Calculated properties

[PW91] Hf3ZrN4 (Cmmm): mean density of states in a window of roughly ±0.2 eV centred on E_F = 0.328 states/eV per atom
[SCAN] anti-CdI2-type dititanium monoxide (P-3m1), under biaxial strain of -3% in the (0001) plane: mean density of states in a window of roughly ±0.2 eV centred on E_F = 0.348 states/eV per atom
[PBEsol] IrPt (Cmmm): mean density of states in a window of roughly ±0.2 eV centred on E_F = 1.197 states/eV per atom, mean Fermi velocity ⟨v_F⟩ = 5.593 10⁵ m/s
[PBE] ordered W0.5Mo0.5C (Pmm2), +1.6% [010] uniaxial strain: mean density of states in a window of roughly ±0.2 eV centred on E_F = 0.189 states/eV per atom, mean Fermi velocity ⟨v_F⟩ = 4.830 10⁵ m/s
[PBEsol] Ta3Zr2 (R-3m): mean density of states in a window of roughly ±0.2 eV centred on E_F = 1.640 states/eV per atom
[PBEsol] Nb7Zr (P2/m), -2.25% equibiaxial strain in (100), other strain components zero: mean density of states in a window of roughly ±0.2 eV centred on E_F = 1.477 states/eV per atom, mean in-plane stress σ_∥ (positive = tensile) = -8.689 GPa
[r2SCAN+rVV10] Cr2SbTe (P-6m2), +1.2% biaxial strain in the (0001) plane: mean density of states in a window of roughly ±0.2 eV centred on E_F = 0.288 states/eV per atom, mean Fermi velocity ⟨v_F⟩ = 4.654 10⁵ m/s, near-E_F spin polarization = 92.06 %, maximum spin magnetic moment on a single atom = 3.669 Bohr magnetons, E_strained − E_unstrained = 2.381 meV per atom, mean in-plane stress σ_∥ (positive = tensile) = 1.516 GPa
[rev-vdW-DF2] Cu2TeBr2 (Pmmm): mean density of states in a window of roughly ±0.2 eV centred on E_F = 0.757 states/eV per atom
[optB86b-vdW] B2C2Ge3Hg3 (P-6m2) (remark: doubtful): mean density of states in a window of roughly ±0.2 eV centred on E_F = 0.315 states/eV per atom
[r2SCAN] Ba2NiO6V (P4/mmm): mean density of states in a window of roughly ±0.2 eV centred on E_F = 0.321 states/eV per atom, near-E_F spin polarization = -55.64 %, maximum spin magnetic moment on a single atom = 1.354 Bohr magnetons
[PBE] HfO4W (Cmmm), -2% [001] uniaxial strain: mean density of states in a window of roughly ±0.2 eV centred on E_F = 0.695 states/eV per atom, E_strained − E_unstrained = 2.731 meV per atom, uniaxial tensile stress (negative in compression) = -3.900 GPa
[LAK] N2TaTi (P-3m1), at 15 GPa: mean density of states in a window of roughly ±0.2 eV centred on E_F = 0.496 states/eV per atom, mean Fermi velocity ⟨v_F⟩ = 3.799 10⁵ m/s